DFT results

According to transition-state theory on optB88-vdW//r2SCAN+rVV10 (no better than guessing on published processes), the initial uptake of tetrakis(dimethylamido)hafnium after the inhibitor aniline (100 Pa; a full layer wherever it stays) on bare W(110) versus AlN(0001), with NH2 on three in four of the top Al atoms and NH3 on the rest (precursor at 10 Pa) (remark: r2SCAN+rVV10 missed its lab check on sticking probabilities; first steps on ideal surfaces, not a film's selectivity; this approach missed its lab check on selectivity; uptake on W(110) is rough) has a log10[uptake rate on W(110) / uptake rate on AlN] at 150 °C of 2.9, a log10[uptake rate on W(110) / uptake rate on AlN] at 250 °C of 1.9 and a log10[uptake rate on W(110) / uptake rate on AlN] at 350 °C of 1.2.